Calculated properties

Task: estimate the DD-PBE0 on HSE06 geometries result for O on N's site next to a vacancy of Ga in wurtzite GaN [P63mc] (charge -1, spin 1/2, about C1 symmetry, nucleus: Ga with 4 N at 1.95 to 1.96 Å, 3.49 Å from the atom with the most spin) (remark: the isotropic part lacks core polarization).
Answer: isotropic ⁶⁹Ga hyperfine coupling a -7.49 MHz and axial ⁶⁹Ga hyperfine coupling b (A∥ = a + 2b) 0.46 MHz

Task: estimate the r2SCAN on HSE06 geometries result for W substituting for Ga ($\mathrm{W_{Ga}}$) in monoclinic Ga$_2$O$_3$ (charge +2, spin 1/2, on the Ga site with 6 O at a mean 2.00 Å, about Cs symmetry, nucleus: Ga with 6 O at 1.90 to 2.12 Å, 3.14 Å from the atom with the most spin, mean of 2 alike) (remark: the isotropic part lacks core polarization; in a test radical the isotropic part was over 25% off the all-electron value).
Answer: isotropic ⁶⁹Ga hyperfine coupling a 245 MHz and axial ⁶⁹Ga hyperfine coupling b (A∥ = a + 2b) 3.91 MHz